First-principles data

Task: estimate the HSE06 hybrid DFT result for silver mercury sulfide (Ag2HgS2) [C2/m].
Answer: calculated band gap 1.70 eV

Task: estimate the HSE06 hybrid DFT result for BaAs2O6 [C2/c].
Answer: calculated band gap 5.13 eV

Task: estimate the optB86b-vdW result for magnesium titanium nitride (MgTiN2) [R-3m].
Answer: calculated band gap 0.34 eV

Q: What does HSE06 hybrid DFT give for calcium vanadium oxide (CaV3O8) [P21/m]?
A: The calculated band gap is 1.94 eV.

Q: What does HSE06 hybrid DFT give for Nb7Sr16SbO24N8 [Amm2]?
A: The calculated band gap is 1.52 eV.

Q: What does HSE06 hybrid DFT give for hafnium arsenide (HfAs2) [Pnma]?
A: The calculated band gap is 0.00 eV.

Task: estimate the HSE06 hybrid DFT result for strontium gallium oxide (Sr3Ga2O6) [R3].
Answer: calculated band gap 4.53 eV

Q: What does r²SCAN+rVV10 give for AsTeS5 [P1]?
A: The calculated band gap is 1.71 eV.

Task: estimate the HSE06 hybrid DFT result for ZnInAsTe [R3m].
Answer: calculated band gap 0.91 eV

Q: What does HSE06 hybrid DFT give for MgInGaO4 [R3m]?
A: The calculated band gap is 3.76 eV.

Q: What does GW (G₀W₀@HSE06) give for zirconium selenide (ZrSe2) [P-3m1] (start: HSE06)?
A: The calculated band gap is 0.94 eV.
When it is measured, the band gap is 1.1 eV (1T).

Q: What does HSE06 hybrid DFT give for AgSbTe [Pnma]?
A: The calculated band gap is 0.15 eV.

Task: estimate the r²SCAN+rVV10 result for indium bismuth selenide (In2BiSe) [R-3m].
Answer: calculated band gap 0.00 eV

Q: What does HSE06 hybrid DFT give for rubidium zinc telluride (Rb2ZnTe2) [Ibam]?
A: The calculated band gap is 2.89 eV.

Task: estimate the DD-r²SCANH with spin-orbit coupling result for potassium niobium fluoride (K2Nb3F9) [C2/m].
Answer: calculated band gap 3.69 eV

Q: What does HSE06 hybrid DFT give for Ba3Zn6Si4TeO20 [C2/m]?
A: The calculated band gap is 4.71 eV.
When Ba3Zn6Si4TeO20 (monoclinic) is measured, the band gap is 4.4 eV.